1. NpOCl4 (space group I4/m): r2SCAN+rVV10 magnetic moment per atom 0.00 μB per atom
2. hexagonal Sc₆RuIn₂ (space group P6̄2m, No. 189): r²SCAN density of electronic states at εF 1.06 per eV per atom